ZnSiO3 in No. 72 by DFT-PBEsol => a-axis length 9.354 Å, b-axis lattice constant 10.91 Å, unit-cell parameter c 5.488 Å
Nb3ZnMg2 in No. 123 by DFT-r2SCAN => a-axis length 2.817 Å, unit-cell parameter c 13.55 Å, theoretical density 6.060 g cm⁻³, mean nearest-neighbour (NN) spacing 2.807 Å, mean Mg–neighbor distance (12 nearest neighbors) 3.023 Å